First-principles data

NaAg2PuBr6 (#148)
functional: r2SCAN+rVV10
Ag–Br nearest-neighbor distance: 2.84 Å
Pu–Br nearest-neighbor distance: 2.88 Å
Na–Br nearest-neighbor distance: 2.91 Å